Calculated properties

Task: estimate the PBEsol ΔSCF on r²SCAN geometries result for the silicon–lanthanum complex (Si_Hf–La_Zr) in ordered Hf0.5Zr0.5O2 [Pc] (polar orthorhombic phase, Hf and Zr in alternate (001) planes, charge -1, atom: O with 1 Si at 1.65 Å, 1 Zr at 2.19 Å and 1 La at 2.40 Å, 1.7 Å from the defect) (remark: such values missed their lab check).
Answer: core-level O 1s binding-energy shift (relative to the same site in the perfect crystal) 0.36 eV and core-level O 1s binding-energy shift (relative to the mean over O's sites in the perfect crystal) 0.14 eV

Q: What does RPBE//rev-vdW-DF2 give for monatomic iodine adsorbed on the (0001) facet of Ru after adsorption of ethyl-Cp groups to an areal density of 1.9 nm⁻² (1.59 nm² of surface per periodic cell) (remark: the same calculation in rev-vdW-DF2 missed its lab check on clean surfaces; the clean surface's cell may differ in width)?
A: The change in adsorption energy from the clean surface (positive if weaker) is 0.56 eV.

Q: What does rev-vdW-DF2 give for the reaction CO2* → CO* + O* on Rh(211) precovered with 9.4 CO per nm² (1.07 nm² of surface per periodic cell) (remark: this method missed its lab check on clean surfaces' barriers)?
A: The activation barrier from the adsorbed reactant is 1.32 eV, the reverse activation barrier from the separately adsorbed products is 0.98 eV and the energy of the transition state relative to the gas-phase reactant is 1.13 eV.

Task: estimate the transition-state theory on RPBE//r²SCAN+rVV10 result for the reaction O-H* + O-PO(OMe)2* → (O)2PO(OMe)* + MeOH (later ligand exchange; following O-H* + PO(OMe)3 → O-PO(OMe)2* + MeOH; the grafted P is bonded to one O of the surface) on OH-functionalized amorphous SiO2 (4.1 groups/nm²) (calculated in a cell of 1.45 square nanometers) (remark: r2SCAN+rVV10 missed its lab check on barriers; one patch of a glass that a learned potential made).
Answer: log10 of the rate constant of crossing the barrier in s⁻¹ (100 °C) -20.3, log10 of the rate constant of crossing the barrier in s⁻¹ (200 °C) -13.6, log10 of the rate constant of crossing the barrier in s⁻¹ (300 °C) -9.3 and log10 of the rate constant of crossing the barrier in s⁻¹ (400 °C) -6.3

Q: What does ωB97M-V without VV10//ωB97X-D3(BJ) give for gaseous NiH(dmamp) (name: (1-dimethylamino-2-methyl-2-propoxo)hydridonickel) (remark: not checked against measurements)?
A: The mean static electronic polarizability is 17.1 Å³.

Q: What does r2SCAN give for a substitutional yttrium impurity (Y_C) in cubic diamond (carbon) (overall spin moment 1 μB when the defect charge is +2, 0 μB when it is +1) (remark: may be a broken-symmetry spin state; the spin is unsure; one charge would lose its carrier to a band; such energies were too low in their lab check)?
A: The vertical emission energy if radiative (electron capture at charge +2) is 4.34 eV.

Task: estimate the LAK on r²SCAN geometries result for a Zn atom (bonded to 4 O; to 3 O without the defect; 3.81 Å from the defect) at an O vacancy (charge 0; the missing O was bonded to 2 Ga and 1 Zn; nearest metals Ga at 1.5 Å, Ga at 1.6 Å, Zn at 3.3 Å, Ga at 3.3 Å and Ga at 3.5 Å) in amorphous GaZnO_x (Ga/Zn = 2/1) (remark: such values missed their lab check; a learned potential made the glass).
Answer: quadrupole coupling C_Q of ⁶⁷Zn 17.8 MHz

Q: What does rev-vdW-DF2 give for gaseous Pd(C11H21N2)2 (C11H21N2 has SMILES CC(=CC(C)=NC(C)C)[N-]C(C)C) (from the crystal with space group P-1, 2 formula units per primitive cell)?
A: The dipole moment is 0.23 D and the mean Pd-N bond length is 2.054 Å.